Q: What does PBEsol+U give for Li4 N4 Sn1 Ti1 (space group C2/m) (remark: doubtful: the cell and its end members may not have kept one structure)?
A: The energy relative to the composition-weighted average of Li2TiN2 and Li2SnN2 in their P-3m1 forms is 47.68 meV/atom.